First-principles data

| crystal | symmetry | system | method | remark | result |
|---|---|---|---|---|---|
| full-Heusler Co₂FeAl | - | silver at the cobalt position, 25% Ag | PBEsol+DMFT | - | max. long-lived d moment (PM state) 2.520 μB; largest unscreened (instantaneous) d-shell local moment 2.728 μB |
| V7Ru | I4/mmm | (100) surface, 10.5 Å film | AM05 | doubtful: it includes the strain energy of another functional's geometry | specific surface energy 3.04 J/m2 |
| Ti₂IrRhCo₂Al₂ | P4̄m2 | hafnium at the titanium position, 1 in 8 | r²SCAN | - | a 4.248 Å; lattice parameter c 6.005 Å; ⟨d⟩ from the doped site to its 8 NNs 2.651 Å; lattice volume change on a per-atom basis 1.303 % |
| barium nickelate | P6₃mc | silicon at the nickel position, 1 in 6 | HSE06 | - | theoretical maximum gap around the Fermi energy 3.160 eV; theoretical gap between the highest occupied and lowest unoccupied levels 3.160 eV |
| (100) Ca₂Cu₂Ga surface | Immm | 6.3 Å film | r²SCAN | - | average nearest-neighbor distance 2.657 Å; film thickness (nucleus to nucleus) 4.498 Å; shortest nearest-neighbor distance 2.387 Å |
| (010) Pt₅In surface | Cmmm | 6.0 Å film | GGA-PBEsol | doubtful | density of electronic states g(E) within roughly 0.2 eV on either side of the Fermi level 0.921 states/eV per atom |
| RhSbS | P2₁3 | - | HSE06 | - | theoretical lowest direct band-gap energy E_dir 1.875 eV |
| (101̄0) Pd₆SnTe₂ surface | P6̄2m | 12.9 Å film | GGA-PBEsol | - | average nearest-neighbor distance 2.655 Å; film thickness (nucleus to nucleus) 10.88 Å; shortest nearest-neighbor distance 2.584 Å |